## dissociative electron attachment to gas-phase C2F5CH2OH yielding H⁻ and CF3CF2CHOH, parent molecule: 2,2,3,3,3-pentafluoro-1-propanol
ωB97M-V//ωB97X-D3(BJ) results
remark: not checked against measurements
thermochemical reaction threshold ΔE(0 K): 3.23 eV

## gaseous Mo(O)H⁻, quintet, anion of: hydridooxomolybdenum
r2SCAN-D4//ωB97X-D3(BJ) results
remark: the singlet is spin-contaminated, so the true gap may differ much; a ground state's spin is unsure
electronic energy of the S = 0 state relative to the S = 2 state: 0.41 eV

## Cl substituting for Si at the (112)[1-10] symmetric tilt grain boundary in C11b WSi2, one solute atom per 0.82 nm²
DFT-PBEsol results
remark: not checked against measurements; the solute relaxes over 1 Å off that site
impurity segregation energy at the most favourable site with respect to a substitutional lattice site in bulk WSi2 (negative = exothermic): -2.08 eV

## gas-phase dissociative electron attachment e⁻ + HfCpF → HfF⁻ + Cp
ωB97M-V//ωB97X-D3(BJ) results
remark: not checked against measurements; spin-contaminated
thermochemical reaction threshold ΔE(0 K): 4.28 eV

## bare TiN(100), reaction Mo(PhEt)2 → Mo(PhEt)* + PhEt* (Mo(PhEt)2 = bis(ethylbenzene)molybdenum) at a full inhibitor layer of butylphosphonic acid (bound by BuPO3H2 → PC4H10O3* + ½ H2; 5.6 per nm²), 1.78 nm² cell, gas at 10 Pa
transition-state theory on optB88-vdW//r2SCAN+rVV10 results
remark: not checked against measurements; a surface atom is drawn up, over an unknown barrier; from a constrained structure, not a true saddle; its electronic state is in doubt; the inhibitors move aside, over an unknown barrier; with estimated vibrations
common logarithm of the forward reaction rate coefficient (per second, from the adsorbed state) at 250 °C: -92.1

## the reaction SiCl2N(CH3)2* → N(CH3)2* + SiCl2* on Si-terminated ZrSi2(021) (axes c < a < b)
r2SCAN+rVV10//rev-vdW-DF2 results
remark: the same calculation in rev-vdW-DF2 missed its lab check
E_TS − E_IS, with the adsorbed reactant as initial state: 0.74 eV

## bare α-Al2O3(0001), ordered monolayer of the alcohol C12H26O (R-OH → RO* + H*, R = dodecyl, H* on a surface anion), 2.56 molecules per nm², 1 per cell
rev-vdW-DF2 results
n(gauche) for the tail bonds: 0 per cell
average number of bonds between adsorbate and surface, N_b: 1 per molecule
molecule–substrate bond length d(O–Al): 1.73 angstrom

## wurtzite ZnO with Mg on 16.7% of the cation sites, (0001) film at -3% biaxial strain, one quasi-random Zn40Mg8O48 cell
DFT-PBEsol results
remark: not checked against measurements
c-axis longitudinal speed of sound under open-circuit conditions: 7.17 km/s